DFT results

DFT (PBEsol) gives Hf2CO [P-3m1, No. 164] (remark: without LO-TO splitting) a highest zone-center phonon frequency of 642 cm-1.